Calculated properties

| formula | space group | case | method | defect formation enthalpy ΔH$_{f}$ [eV] |
|---|---|---|---|---|
| CaCu2Ge | P63/mmc | neutral Cu interstitial, 32-atom cell, from the pure elements | PET-OMat-S (machine-learned potential) | 0.3 |